According to optPBE-vdW, Ga3In2P4Sb (Cm) (remark: doubtful: the gap is so narrow that the bands may be inverted) has a reciprocal of the direction-averaged inverse hole effective mass of 0.069 mₑ.
According to TM, MgGa2PbN4 (#121) has a reciprocal of the direction-averaged inverse hole effective mass of 0.234 mₑ.
According to r2SCAN+D3(BJ), MgSb2O6 (#12) has a reciprocal of the direction-averaged inverse hole effective mass of 3.726 mₑ.
At the GGA-PBEsol level, Sr4NBiO (#107) (remark: doubtful: the gap is so narrow that the bands may be inverted) shows a reciprocal of the direction-averaged inverse hole effective mass of 0.294 mₑ.
At the r²SCAN level, In4AlSb5 (#119) shows a reciprocal of the direction-averaged inverse hole effective mass of 0.063 mₑ, a Hill shear modulus of 24.30 GPa, a polycrystalline Young's modulus (Hill) of 61.98 GPa, an elastic stiffness constant C11 of 83.49 GPa and an elastic stiffness constant C12 of 19.88 GPa.
According to GGA-PBEsol, CaSnPb3S5 (#44) has a reciprocal of the direction-averaged inverse hole effective mass of 0.201 mₑ and an ω_max(Γ) of the simulation cell of 246.9 cm⁻¹.
According to optB88-vdW, BaSrH3Cl (#12) has a reciprocal of the direction-averaged inverse hole effective mass of 0.379 mₑ.
At the MS2 level, CaGaH5 (#216) shows a reciprocal of the direction-averaged inverse hole effective mass of 0.515 mₑ.